Relaxed structures from a DFT study of B on Ga's site at the threading edge (a-type) dislocation in GaN (P63mc)

They can include metastable forms and reference structures, such as a clean host or a free molecule. Learned potentials proposed many of the starting structures, and made any amorphous part.

The defect in the dipole's cell (BGa339N340, charge -1, net moment 1 μB), relaxed in r2SCAN:
680
Lattice="27.1054 0 -0.0001 1.511 27.6512 -0.0001 0 0 10.3674" pbc="T T T"
Ga 19.521 1.535 0
Ga 16.194 1.602 0.001
Ga 22.852 1.585 -0.001
Ga 26.238 1.745 0.001
Ga 12.82 1.773 0.003
Ga 2.55 1.938 0.001
Ga 9.424 1.955 0.002
Ga 17.887 4.286 -0.001
Ga 4.117 4.736 0.002
Ga 7.867 4.757 0.004
Ga 16.342 7.077 -0.001
Ga 17.983 9.818 0.001
Ga 14.918 9.945 0.002
Ga 11.902 10.131 0.003
Ga 16.502 12.696 0.001
Ga 13.509 12.898 0.002
Ga 10.533 13.122 0.003
Ga 4.456 13.261 -0.001
Ga 7.52 13.283 0.002
Ga 15.083 15.669 0
Ga 12.084 15.863 0.005
Ga 2.904 15.968 -0.001
Ga 9.052 16.012 0.005
Ga 5.976 16.051 0.003
Ga 13.688 18.609 0.006
Ga 10.619 18.748 0.007
Ga 4.391 18.793 0.002
Ga 7.511 18.814 0.005
Ga 23.337 21.08 0.01
Ga 15.478 21.31 0.001
Ga 2.694 21.494 -0.001
Ga 9.105 21.549 0.004
Ga 12.296 21.459 0.005
Ga 5.903 21.563 0.002
Ga 21.023 23.638 0
Ga 17.501 23.897 0.006
Ga 14.118 24.094 0.004
Ga 27.964 24.107 -0.001
Ga 10.794 24.24 0.003
Ga 4.204 24.251 0
Ga 7.503 24.295 0.002
Ga 19.346 26.465 0.001
Ga 26.134 26.648 0.002
Ga 15.932 26.664 0.005
Ga 2.442 26.846 0.001
Ga 12.544 26.851 0.004
Ga 5.832 27.002 0.001
Ga 9.17 27.003 0.002
N 17.986 9.829 1.947
N 21.081 9.79 1.943
N 24.169 9.864 1.942
N 14.914 9.958 1.95
N 11.884 10.145 1.948
N 27.209 10.054 1.942
N 3.037 10.37 1.924
N 8.947 10.416 1.927
N 5.99 10.647 1.903
N 19.541 12.591 1.934
N 22.578 12.601 1.929
N 16.513 12.714 1.942
N 25.581 12.787 1.933
N 13.517 12.917 1.947
N 1.441 13.06 1.934
N 10.539 13.134 1.942
N 4.442 13.288 1.93
N 7.532 13.31 1.933
N 18.066 15.446 1.927
N 21.069 15.356 1.906
N 24.017 15.508 1.908
N 15.094 15.69 1.945
N 26.986 15.775 1.931
N 12.094 15.88 1.947
N 2.895 15.985 1.938
N 9.064 16.029 1.944
N 5.977 16.065 1.942
N 19.638 18.134 1.878
N 16.714 18.446 1.942
N 22.506 18.365 1.93
N 25.397 18.482 1.911
N 13.689 18.626 1.95
N 1.306 18.693 1.938
N 4.397 18.801 1.945
N 7.516 18.822 1.949
N 18.663 21.126 1.945
N 26.603 21.34 1.934
N 2.701 21.489 1.95
N 19.523 1.513 1.966
N 16.197 1.578 1.968
N 22.85 1.557 1.966
N 12.818 1.75 1.968
N 26.238 1.713 1.966
N 2.554 1.913 1.968
N 9.418 1.934 1.97
N 5.991 2.096 1.976
N 17.887 4.273 1.962
N 21.163 4.257 1.961
N 24.465 4.328 1.961
N 14.593 4.37 1.964
N 0.721 4.49 1.964
N 11.246 4.538 1.967
N 4.163 4.708 1.973
N 7.817 4.731 1.975
N 19.528 7.012 1.954
N 22.731 7.031 1.954
N 16.331 7.077 1.957
N 25.95 7.142 1.954
N 13.128 7.213 1.958
N 2.087 7.357 1.953
N 9.897 7.414 1.956
N 5.213 7.793 1.953
N 6.782 7.806 1.954
N 10.624 18.759 1.95
N 23.306 20.923 1.971
N 15.462 21.319 1.951
N 9.106 21.546 1.956
N 12.293 21.46 1.956
N 5.907 21.558 1.954
N 21.022 23.578 1.983
N 24.535 23.804 1.965
N 17.489 23.87 1.973
N 14.11 24.076 1.965
N 27.968 24.078 1.96
N 4.206 24.232 1.961
N 10.793 24.225 1.964
N 7.504 24.281 1.962
N 19.351 26.433 1.974
N 22.71 26.424 1.971
N 15.931 26.636 1.97
N 26.125 26.601 1.968
N 2.442 26.815 1.964
N 12.542 26.828 1.967
N 5.829 26.978 1.968
N 9.173 26.981 1.969
Ga 17.853 0.647 2.593
Ga 21.19 0.638 2.592
Ga 14.472 0.824 2.596
Ga 24.572 0.794 2.593
Ga 0.882 0.998 2.595
Ga 11.082 1.013 2.597
Ga 4.304 1.178 2.593
Ga 7.676 1.183 2.594
Ga 16.224 3.429 2.594
Ga 19.522 3.364 2.593
Ga 22.825 3.406 2.592
Ga 12.886 3.59 2.595
Ga 26.175 3.554 2.593
Ga 2.476 3.752 2.598
Ga 9.5 3.775 2.599
Ga 5.992 3.973 2.599
Ga 17.914 6.119 2.593
Ga 21.135 6.102 2.592
Ga 14.695 6.217 2.594
Ga 24.369 6.171 2.591
Ga 0.522 6.328 2.591
Ga 11.455 6.38 2.593
Ga 3.814 6.532 2.593
Ga 8.178 6.556 2.596
Ga 16.413 8.923 2.596
Ga 19.525 8.854 2.593
Ga 22.65 8.873 2.592
Ga 25.753 8.982 2.594
Ga 13.333 9.059 2.598
Ga 1.697 9.185 2.596
Ga 10.298 9.247 2.599
Ga 4.613 9.55 2.591
Ga 7.381 9.569 2.592
Ga 21.064 11.624 2.589
Ga 17.996 11.669 2.593
Ga 24.131 11.701 2.589
Ga 14.957 11.805 2.596
Ga 27.149 11.901 2.589
Ga 11.956 11.999 2.595
Ga 3.01 12.192 2.591
Ga 8.98 12.239 2.595
Ga 5.993 12.403 2.594
Ga 19.543 14.419 2.585
Ga 22.582 14.422 2.581
Ga 16.517 14.552 2.593
Ga 25.577 14.625 2.581
Ga 13.537 14.77 2.594
Ga 1.445 14.892 2.588
Ga 10.538 14.968 2.596
Ga 4.453 15.093 2.594
Ga 7.514 15.116 2.596
Ga 21.099 17.158 2.57
Ga 18.09 17.261 2.588
Ga 24.026 17.32 2.572
Ga 15.145 17.54 2.596
Ga 26.959 17.609 2.585
Ga 12.12 17.72 2.596
Ga 2.876 17.809 2.592
Ga 5.962 17.886 2.595
Ga 9.057 17.854 2.596
Ga 16.941 20.277 2.6
Ga 25.14 20.282 2.593
Ga 1.145 20.515 2.586
Ga 13.832 20.46 2.595
Ga 4.322 20.628 2.59
Ga 10.678 20.591 2.594
Ga 7.505 20.651 2.593
Ga 22.869 22.794 2.598
Ga 19.138 22.898 2.614
Ga 15.733 23.131 2.598
Ga 26.331 23.14 2.59
Ga 2.573 23.314 2.589
Ga 12.414 23.289 2.593
Ga 5.867 23.39 2.591
Ga 9.137 23.38 2.593
Ga 21.033 25.49 2.593
Ga 17.59 25.704 2.596
Ga 24.453 25.659 2.588
Ga 14.193 25.906 2.596
Ga 27.884 25.904 2.592
Ga 4.167 26.068 2.592
Ga 7.502 26.121 2.593
Ga 10.828 26.064 2.594
B 22.686 19.696 2.657
Ga 19.743 19.801 2.741
N 22.534 19.745 4.049
N 17.918 6.122 4.547
N 21.128 6.107 4.546
N 14.718 6.216 4.547
N 24.345 6.175 4.544
N 0.443 6.32 4.541
N 11.539 6.367 4.544
N 3.56 6.491 4.522
N 8.441 6.513 4.524
N 19.521 8.844 4.538
N 16.412 8.908 4.54
N 22.644 8.862 4.536
N 13.348 9.04 4.54
N 25.739 8.966 4.534
N 1.663 9.161 4.531
N 10.338 9.223 4.536
N 4.542 9.534 4.503
N 7.457 9.553 4.505
N 17.98 11.64 4.532
N 21.062 11.601 4.528
N 24.141 11.676 4.527
N 14.944 11.779 4.537
N 27.164 11.872 4.529
N 11.948 11.975 4.539
N 3.01 12.184 4.523
N 8.985 12.23 4.527
N 5.995 12.365 4.513
N 19.516 14.37 4.516
N 22.593 14.384 4.511
N 16.491 14.519 4.53
N 25.608 14.581 4.518
N 13.518 14.743 4.539
N 1.461 14.876 4.526
N 10.526 14.952 4.536
N 4.464 15.073 4.528
N 7.507 15.096 4.531
N 21.039 17.056 4.468
N 18.052 17.224 4.51
N 24.056 17.246 4.486
N 15.124 17.514 4.539
N 26.968 17.595 4.525
N 12.106 17.703 4.542
N 2.885 17.795 4.533
N 9.048 17.841 4.54
N 5.961 17.877 4.537
N 19.806 19.851 4.541
N 16.914 20.276 4.541
N 25.177 20.313 4.53
N 1.166 20.519 4.538
N 13.813 20.456 4.548
N 4.329 20.63 4.543
N 10.669 20.589 4.548
N 7.503 20.652 4.546
N 17.847 0.678 4.561
N 21.193 0.671 4.56
N 24.579 0.838 4.556
N 14.468 0.856 4.559
N 0.884 1.034 4.558
N 11.08 1.042 4.561
N 4.31 1.215 4.563
N 7.671 1.217 4.564
N 16.222 3.447 4.555
N 19.521 3.382 4.554
N 22.824 3.428 4.554
N 12.892 3.608 4.556
N 26.17 3.578 4.553
N 2.465 3.769 4.561
N 9.513 3.788 4.563
N 5.993 4.034 4.575
N 19.146 22.943 4.576
N 22.883 22.921 4.55
N 15.733 23.153 4.564
N 26.335 23.181 4.554
N 2.576 23.338 4.552
N 12.411 23.307 4.557
N 5.868 23.407 4.552
N 9.134 23.394 4.554
N 21.027 25.534 4.57
N 17.585 25.747 4.562
N 24.468 25.729 4.555
N 14.189 25.938 4.56
N 27.891 25.948 4.555
N 4.173 26.101 4.557
N 7.502 26.145 4.557
N 10.822 26.092 4.56
Ga 4.886 7.711 5.087
Ga 7.113 7.73 5.09
Ga 22.461 18.151 5.071
Ga 23.398 21.083 5.067
Ga 19.521 1.534 5.183
Ga 16.193 1.602 5.185
Ga 22.852 1.584 5.183
Ga 26.238 1.745 5.183
Ga 12.82 1.773 5.186
Ga 2.55 1.939 5.184
Ga 9.424 1.955 5.186
Ga 5.992 2.13 5.183
Ga 17.887 4.286 5.183
Ga 21.16 4.272 5.182
Ga 24.457 4.346 5.18
Ga 14.6 4.383 5.182
Ga 0.702 4.505 5.178
Ga 11.267 4.548 5.18
Ga 4.117 4.736 5.185
Ga 7.867 4.758 5.187
Ga 19.526 7.015 5.182
Ga 22.717 7.035 5.181
Ga 16.342 7.077 5.182
Ga 25.905 7.144 5.179
Ga 13.174 7.21 5.181
Ga 1.942 7.348 5.179
Ga 10.047 7.403 5.182
Ga 17.983 9.817 5.184
Ga 21.077 9.783 5.182
Ga 14.918 9.945 5.186
Ga 24.164 9.855 5.182
Ga 27.195 10.041 5.182
Ga 11.902 10.131 5.186
Ga 3.014 10.37 5.179
Ga 8.973 10.414 5.182
Ga 5.993 10.571 5.17
Ga 19.53 12.567 5.181
Ga 22.582 12.582 5.178
Ga 16.502 12.696 5.184
Ga 25.595 12.762 5.178
Ga 13.509 12.898 5.185
Ga 1.449 13.051 5.179
Ga 10.533 13.122 5.186
Ga 4.456 13.26 5.183
Ga 7.52 13.282 5.185
Ga 21.051 15.303 5.173
Ga 18.05 15.428 5.181
Ga 24.04 15.464 5.176
Ga 15.083 15.669 5.184
Ga 26.993 15.761 5.174
Ga 12.084 15.863 5.188
Ga 2.905 15.968 5.183
Ga 9.052 16.011 5.189
Ga 5.976 16.051 5.186
Ga 19.618 18.12 5.191
Ga 16.715 18.429 5.18
Ga 25.369 18.473 5.168
Ga 13.685 18.609 5.19
Ga 1.301 18.682 5.182
Ga 10.618 18.748 5.19
Ga 4.394 18.793 5.186
Ga 7.512 18.814 5.188
Ga 18.636 21.108 5.193
Ga 15.455 21.311 5.195
Ga 26.623 21.35 5.191
Ga 2.705 21.496 5.184
Ga 9.103 21.549 5.188
Ga 12.288 21.46 5.19
Ga 5.906 21.563 5.186
Ga 21.014 23.633 5.2
Ga 17.495 23.902 5.196
Ga 24.552 23.885 5.186
Ga 14.114 24.097 5.19
Ga 27.967 24.111 5.184
Ga 10.793 24.242 5.187
Ga 4.206 24.253 5.185
Ga 7.503 24.296 5.186
Ga 19.344 26.465 5.184
Ga 22.713 26.457 5.182
Ga 26.133 26.647 5.183
Ga 15.931 26.666 5.189
Ga 2.443 26.847 5.185
Ga 12.543 26.852 5.188
Ga 5.833 27.003 5.185
Ga 9.169 27.004 5.186
N 22.491 18.15 6.983
N 23.506 21.151 7.009
N 19.521 1.519 7.149
N 22.852 1.563 7.15
N 26.243 1.722 7.148
N 17.886 4.275 7.145
N 21.163 4.259 7.144
N 24.466 4.33 7.145
N 14.592 4.371 7.147
N 0.723 4.492 7.148
N 19.527 7.011 7.138
N 22.731 7.031 7.137
N 16.329 7.076 7.14
N 25.95 7.142 7.138
N 13.126 7.212 7.142
N 2.089 7.357 7.136
N 9.896 7.414 7.14
N 5.213 7.794 7.137
N 6.782 7.806 7.138
N 17.983 9.823 7.13
N 21.08 9.786 7.127
N 24.17 9.861 7.126
N 14.911 9.954 7.133
N 11.883 10.144 7.132
N 27.211 10.05 7.125
N 3.037 10.37 7.108
N 8.946 10.416 7.111
N 5.991 10.647 7.086
N 19.533 12.575 7.117
N 22.577 12.592 7.113
N 16.506 12.705 7.126
N 25.586 12.777 7.117
N 13.513 12.915 7.131
N 1.442 13.061 7.118
N 10.537 13.133 7.125
N 4.443 13.288 7.114
N 7.531 13.31 7.116
N 21.046 15.317 7.095
N 18.045 15.431 7.114
N 24.031 15.483 7.107
N 15.083 15.686 7.129
N 26.987 15.777 7.115
N 12.088 15.879 7.13
N 2.897 15.985 7.121
N 9.061 16.029 7.128
N 5.977 16.065 7.125
N 19.571 18.103 7.09
N 16.682 18.446 7.124
N 25.385 18.496 7.108
N 13.672 18.625 7.133
N 1.306 18.694 7.122
N 4.396 18.801 7.129
N 7.514 18.822 7.133
N 10.617 18.76 7.134
N 18.517 21.161 7.117
N 15.431 21.317 7.143
N 26.631 21.35 7.136
N 2.709 21.491 7.135
N 9.102 21.547 7.14
N 12.28 21.461 7.14
N 5.908 21.559 7.138
N 14.105 24.08 7.149
N 27.977 24.089 7.143
N 4.209 24.234 7.145
N 10.791 24.227 7.148
N 7.504 24.282 7.146
N 26.139 26.625 7.149
N 2.446 26.82 7.148
N 16.195 1.582 7.152
N 12.815 1.752 7.151
N 2.556 1.915 7.152
N 9.417 1.935 7.154
N 5.991 2.097 7.159
N 11.244 4.539 7.151
N 4.164 4.709 7.157
N 7.817 4.731 7.159
N 21.026 23.607 7.175
N 17.477 23.892 7.159
N 24.573 23.88 7.151
N 19.347 26.444 7.157
N 22.712 26.439 7.155
N 15.927 26.644 7.153
N 12.541 26.829 7.151
N 5.83 26.979 7.151
N 9.172 26.982 7.152
Ga 22.138 19.971 7.626
Ga 21.059 17.135 7.732
Ga 23.996 17.324 7.741
Ga 19.887 19.953 7.686
Ga 21.189 0.647 7.775
Ga 17.852 0.654 7.777
Ga 14.47 0.828 7.78
Ga 24.579 0.809 7.777
Ga 0.884 1.003 7.779
Ga 11.081 1.014 7.781
Ga 4.305 1.179 7.777
Ga 7.676 1.183 7.777
Ga 16.222 3.431 7.777
Ga 19.521 3.367 7.777
Ga 22.826 3.41 7.776
Ga 12.885 3.591 7.779
Ga 26.178 3.559 7.777
Ga 2.477 3.753 7.782
Ga 9.499 3.776 7.783
Ga 5.992 3.973 7.783
Ga 17.914 6.12 7.777
Ga 21.135 6.103 7.776
Ga 14.693 6.216 7.777
Ga 24.369 6.173 7.775
Ga 0.523 6.33 7.775
Ga 11.454 6.38 7.777
Ga 3.815 6.532 7.777
Ga 8.178 6.556 7.78
Ga 16.41 8.92 7.78
Ga 19.524 8.853 7.777
Ga 22.65 8.872 7.776
Ga 25.754 8.981 7.777
Ga 13.331 9.057 7.781
Ga 1.699 9.184 7.78
Ga 10.297 9.247 7.783
Ga 4.613 9.55 7.775
Ga 7.381 9.569 7.776
Ga 21.062 11.621 7.772
Ga 17.989 11.66 7.776
Ga 24.132 11.698 7.772
Ga 14.952 11.8 7.779
Ga 27.152 11.896 7.773
Ga 11.953 11.997 7.779
Ga 3.011 12.193 7.775
Ga 8.978 12.238 7.779
Ga 5.992 12.403 7.777
Ga 19.523 14.402 7.767
Ga 22.579 14.417 7.761
Ga 16.504 14.544 7.776
Ga 25.585 14.615 7.766
Ga 13.529 14.767 7.778
Ga 1.445 14.895 7.771
Ga 10.534 14.967 7.779
Ga 4.453 15.093 7.778
Ga 7.512 15.115 7.78
Ga 18.06 17.261 7.774
Ga 15.128 17.538 7.776
Ga 26.949 17.617 7.764
Ga 12.111 17.718 7.78
Ga 2.874 17.808 7.775
Ga 5.96 17.886 7.778
Ga 9.053 17.853 7.78
Ga 16.932 20.273 7.788
Ga 25.107 20.319 7.75
Ga 1.152 20.517 7.773
Ga 13.818 20.459 7.779
Ga 4.325 20.628 7.775
Ga 10.672 20.591 7.779
Ga 7.504 20.651 7.777
Ga 19.119 22.887 7.785
Ga 22.922 22.866 7.759
Ga 15.73 23.127 7.775
Ga 26.339 23.154 7.769
Ga 2.576 23.316 7.772
Ga 12.413 23.289 7.776
Ga 5.868 23.391 7.775
Ga 9.136 23.38 7.777
Ga 21.029 25.504 7.774
Ga 17.586 25.715 7.781
Ga 24.471 25.704 7.777
Ga 14.192 25.908 7.779
Ga 27.889 25.913 7.776
Ga 4.169 26.07 7.776
Ga 7.502 26.122 7.776
Ga 10.827 26.065 7.778
N 22.266 19.845 9.544
N 19.805 19.837 9.619
N 17.847 0.679 9.746
N 21.192 0.673 9.744
N 24.58 0.839 9.742
N 14.468 0.856 9.744
N 0.884 1.034 9.742
N 11.081 1.041 9.745
N 4.31 1.214 9.747
N 7.671 1.216 9.748
N 16.222 3.447 9.739
N 19.521 3.383 9.739
N 22.824 3.429 9.738
N 12.892 3.607 9.74
N 26.17 3.578 9.738
N 2.465 3.769 9.745
N 9.513 3.788 9.747
N 17.917 6.122 9.731
N 21.129 6.107 9.73
N 14.717 6.216 9.731
N 24.345 6.176 9.728
N 0.443 6.321 9.725
N 11.539 6.367 9.728
N 3.56 6.491 9.706
N 8.441 6.513 9.708
N 19.521 8.844 9.722
N 16.412 8.908 9.724
N 22.644 8.862 9.72
N 13.348 9.04 9.724
N 25.74 8.967 9.718
N 1.662 9.163 9.715
N 10.338 9.223 9.72
N 4.542 9.535 9.687
N 7.457 9.553 9.689
N 17.981 11.64 9.717
N 21.062 11.601 9.712
N 24.141 11.677 9.711
N 14.944 11.779 9.721
N 27.162 11.876 9.714
N 11.948 11.975 9.723
N 3.01 12.185 9.706
N 8.985 12.23 9.711
N 5.995 12.366 9.697
N 19.516 14.369 9.702
N 22.592 14.382 9.694
N 16.491 14.519 9.715
N 25.604 14.59 9.705
N 13.518 14.743 9.723
N 1.458 14.879 9.71
N 10.526 14.953 9.72
N 4.463 15.074 9.712
N 7.506 15.097 9.715
N 21.07 17.066 9.672
N 18.054 17.224 9.705
N 24.017 17.282 9.684
N 15.127 17.516 9.723
N 26.957 17.599 9.705
N 12.107 17.704 9.727
N 2.88 17.796 9.717
N 9.048 17.842 9.724
N 5.96 17.877 9.721
N 16.96 20.273 9.743
N 25.093 20.323 9.715
N 1.145 20.517 9.727
N 13.828 20.455 9.736
N 4.322 20.63 9.729
N 10.673 20.589 9.733
N 7.502 20.652 9.731
N 15.74 23.151 9.745
N 26.332 23.183 9.736
N 2.574 23.336 9.736
N 12.414 23.305 9.741
N 5.867 23.406 9.736
N 9.135 23.394 9.738
N 17.588 25.746 9.749
N 24.47 25.736 9.746
N 14.191 25.937 9.744
N 27.89 25.946 9.74
N 4.173 26.1 9.741
N 7.502 26.144 9.741
N 10.823 26.091 9.744
N 5.993 4.034 9.759
N 19.156 22.94 9.755
N 22.897 22.917 9.752
N 21.029 25.539 9.754
Ga 4.886 7.711 10.271
Ga 7.112 7.73 10.274
Ga 21.053 15.307 10.346
Ga 24.031 15.479 10.339
Ga 19.627 18.129 10.313
Ga 22.456 18.191 10.342
Ga 25.36 18.483 10.335
Ga 5.992 2.129 10.366
Ga 21.161 4.272 10.366
Ga 24.458 4.346 10.364
Ga 14.6 4.383 10.366
Ga 0.702 4.505 10.363
Ga 11.267 4.548 10.364
Ga 19.526 7.015 10.366
Ga 22.717 7.036 10.364
Ga 25.905 7.144 10.363
Ga 13.174 7.21 10.365
Ga 1.942 7.349 10.364
Ga 10.047 7.403 10.366
Ga 21.077 9.783 10.366
Ga 24.164 9.857 10.366
Ga 27.194 10.043 10.366
Ga 3.014 10.37 10.363
Ga 8.973 10.414 10.366
Ga 5.992 10.572 10.353
Ga 19.531 12.567 10.364
Ga 22.582 12.584 10.36
Ga 25.592 12.768 10.361
Ga 1.448 13.053 10.363
Ga 18.052 15.425 10.361
Ga 26.991 15.765 10.357
Ga 16.719 18.427 10.364
Ga 1.294 18.68 10.365
Ga 18.699 21.104 10.366
Ga 26.587 21.344 10.35
Ga 24.55 23.883 10.363
Ga 22.713 26.46 10.366
